{"formula": "ZnO", "sg": "F-43m", "case": "-1.2% uniaxial strain along [001]", "xc": "mBEEF", "E(ε) − E(0) [meV/atom]": 0.142, "uniaxial stress σ (positive in tension) [GPa]": 0.775}
{"formula": "MoGeSi", "sg": "Cmmm, orthorhombic", "xc": "r2SCAN meta-GGA", "remark": "doubtful", "electron-phonon resistivity at 300 K [μΩ-cm]": 19}
{"formula": "KZrPO5", "sg": "C2/c", "xc": "GGA-PBEsol", "remark": "without LO-TO splitting", "highest phonon wavenumber at q = 0 (without LO–TO splitting) [cm⁻¹]": 1042}
{"formula": "Ti₂VIr₂CuGa₂", "sg": "P4̄m2, tetragonal", "xc": "HISS", "net magnetic moment μ [μB/atom]": 0.3}
{"formula": "Ti₃Mn₂Fe", "sg": "P4/mmm, tetragonal", "xc": "GAM", "remark": "doubtful", "cell volume per atom [Å³ per atom]": 14}
{"formula": "Be2HgZnSe4", "sg": "Cm", "xc": "GGA-PBEsol", "compression modulus [GPa]": 65}
{"formula": "Al₅In₃", "sg": "Amm2, orthorhombic", "xc": "GGA-PBEsol", "density [g/cm³]": 4.721, "average nearest-neighbour interatomic distance [angstrom]": 2.805, "unit-cell edge length a [angstrom]": 4.304, "b-axis lattice constant [angstrom]": 5.828, "lattice constant c [angstrom]": 13.44, "mean Al–neighbor distance (12 nearest neighbors) [angstrom]": 3.120}
{"formula": "In₂Al₂P₃As", "sg": "R3m, rhombohedral", "case": "+3% biaxial strain parallel to (0001)", "xc": "r2SCAN meta-GGA", "cell volume per atom [Å³ per atom]": 25}